Simulation summary

## NH2/NH-terminated amorphous Si3N4 (4.3 NH2/nm², 4.3 NH/nm²), reaction N-H* + Hf(NEtMe)4 → N-Hf(NEtMe)3* + HNEtMe (Hf(NEtMe)4 = tetrakis(ethylmethylamido)hafnium) at a full inhibitor layer of butanal (bound by butanal → C4H8O*; 0.9 per nm²), at a gas pressure of 10 Pa, in a 1.16 nm² simulation cell
transition-state theory on r²SCAN+rVV10 results
remark: not checked against measurements; crowded by its periodic images; its edge-sharing tetrahedra may be unusually reactive; one patch of a glass that a learned potential made; the slab has a lower form; with estimated vibrations
log10(r_net / s⁻¹) per site at 150 °C, competing reactions neglected: 2.6
log10(r_net / s⁻¹) per site at 250 °C, competing reactions neglected: 1.0
log10(r_net / s⁻¹) per site at 350 °C, competing reactions neglected: 0.0

## clean Ru(0001), surface Ru atom (bonded to 9 Ru, and to O of the adsorbate; level with the adsorbate-free surface's top heavy atom) beside the adsorbed product of the step MoO2Cl* → MoO2* + Cl* (earlier: MoO2Cl2 dissociates at its bond to Cl), surface concentration Γ = 0.99 nm⁻²
RPBE ΔSCF on r²SCAN+rVV10 geometries results
remark: its lab check passed, but had no case like this; the product may have lower forms
Ru 3d5/2 core-level binding energy relative to E_F (calibrated against one experimental peak): 280.00 eV
Ru 3d5/2 binding energy shift relative to the substrate peak: 0.01 eV